Calculated properties

crystal; theory; new Nb–O bond length in the first product [Å]; Mayer's bond order for the new niobium-oxygen bond in the first-listed product; Nb Hirshfeld charge (first product) [e]; H–Cl internuclear separation for the new bond in the second-listed product [Å]; BO_Mayer(H–Cl) of the new bond in product 2
gas-phase formation of Nb(CH3O)2Cl3 and HCl from Nb(CH3O)Cl4 and CH3OH by protonolysis; ωB97X-D3(BJ); 1.85; 1.08; 0.82; 1.28; 0.99